crystal	space group	system	theory	remark	result
tetragonal ZnBeSe2	I-42d	substitutional N impurity at the Se site	r²SCAN with HSE06 band edges	-	transition level ε(0/-1) measured from the VBM 0.10 eV; transition level ε(0/-1) measured down from the CBM 3.51 eV
Rb2SbB3O8	P21/c	Ba on Rb's site, site 4e at 0.21 0.1 0.42	r²SCAN with HSE06 band edges	-	transition level ε(+1/-1) measured from the VBM 4.03 eV; transition level ε(+1/-1) measured down from the CBM 1.65 eV
LaRhO3	Pnma	interstitial H	DD-RSH-CAM	-	transition level ε(+1/0) measured from the VBM 1.96 eV; transition level ε(+1/0) measured down from the CBM 0.64 eV
orthorhombic CdGaON	Pca21	antisite Ga on the Cd sublattice	HSE	-	transition level ε(+1/0) measured from the VBM 1.63 eV; transition level ε(+1/0) measured down from the CBM 0.02 eV
CuAu-I ordered In0.5Ga0.5As	P-4m2	In-site vacancy, atomically ordered alloy	r²SCAN	v_In can rearrange into a lower defect	transition level ε(-1/-2) measured from the VBM 0.32 eV
tetragonal LaAgOS	P4/nmm	H interstitial	HSE	The perfect crystal gains by a distortion that a defect or a carrier set off in another calculation, so it is probably unstable at 0 K, and these numbers are for the undistorted form	transition level ε(+1/-1) measured from the VBM 1.82 eV; transition level ε(+1/-1) measured down from the CBM 0.55 eV
orthorhombic Te2SO7	Pmn21	substitutional C impurity at the O site, site 2a: 0 0.36 0.22	HSE	The perfect crystal gains by a distortion that a defect or a carrier set off in another calculation, so it is probably unstable at 0 K, and these numbers are for the undistorted form	transition level ε(+2/0) measured from the VBM 2.09 eV; transition level ε(+2/0) measured down from the CBM 2.36 eV; transition level ε(0/-1) measured from the VBM 2.28 eV; transition level ε(0/-1) measured down from the CBM 2.17 eV; transition level ε(-1/-2) measured from the VBM 2.42 eV; transition level ε(-1/-2) measured down from the CBM 2.03 eV
hexagonal La3AgSiSe7	P63	antisite Se on the Si sublattice	r²SCAN with HSE06 band edges	-	transition level ε(+2/+1) measured from the VBM 0.21 eV; transition level ε(+2/+1) measured down from the CBM 2.15 eV; transition level ε(+1/0) measured from the VBM 0.55 eV; transition level ε(+1/0) measured down from the CBM 1.81 eV; transition level ε(0/-1) measured from the VBM 1.50 eV; transition level ε(0/-1) measured down from the CBM 0.86 eV
monoclinic Mg2CdSe3	Cc	antisite Mg on the Cd sublattice	DD-RSH-CAM	further charges may be stable	transition level ε(+2/0) measured from the VBM 0.21 eV; transition level ε(+2/0) measured down from the CBM 3.46 eV
Bi3Ga5O12	Ia-3d	Pb on Bi's site	r²SCAN with HSE06 band edges	-	transition level ε(+1/0) measured from the VBM 1.19 eV; transition level ε(+1/0) measured down from the CBM 3.22 eV; transition level ε(0/-1) measured from the VBM 1.21 eV; transition level ε(0/-1) measured down from the CBM 3.20 eV
tetragonal AgMg2AlTe4	I-42m	substitutional Sr impurity at the Ag site	HSE	-	transition level ε(+1/-1) measured from the VBM 2.41 eV; transition level ε(+1/-1) measured down from the CBM 0.27 eV
rhombohedral Sc6TeO12	R-3	H interstitial	HSE	-	transition level ε(+1/-1) measured from the VBM 3.82 eV; transition level ε(+1/-1) measured down from the CBM 1.59 eV
monoclinic BiSnBS4	P21	S-site vacancy, site 2a: 0.1 0.48 0.92	r²SCAN+rVV10 with HSE06 band edges	further charges may be stable	transition level ε(+2/+1) measured from the VBM 0.75 eV; transition level ε(+2/+1) measured down from the CBM 1.30 eV; transition level ε(+1/0) measured from the VBM 0.82 eV; transition level ε(+1/0) measured down from the CBM 1.24 eV
monoclinic GaVO4	C2/m	substitutional Co impurity at the Ga site	r²SCAN with HSE06 band edges	further charges may be stable	transition level ε(+3/+2) measured from the VBM 0.66 eV; transition level ε(+3/+2) measured down from the CBM 3.05 eV; transition level ε(+2/+1) measured from the VBM 0.77 eV; transition level ε(+2/+1) measured down from the CBM 2.94 eV; transition level ε(+1/0) measured from the VBM 1.29 eV; transition level ε(+1/0) measured down from the CBM 2.42 eV
rhombohedral BiAlO3	R3c	Bi-site vacancy	r²SCAN with HSE06 band edges	-	transition level ε(-2/-3) measured from the VBM 0.72 eV; transition level ε(-2/-3) measured down from the CBM 3.42 eV
cubic ordered CdTe0.75Se0.25	P-43m	H interstitial	DD-RSH-CAM	-	transition level ε(+1/-1) measured from the VBM 1.64 eV; transition level ε(+1/-1) measured down from the CBM 0.20 eV